Computed values

- ScInGa2N4 [Pc]: the study of doping limits (r2SCAN, against HSE06's band edges) p-type dopability limit above the valence band edge 0.65 eV, n-type pinning energy below the CBM -0.66 eV, larger of the n-type and p-type doping limits 0.65 eV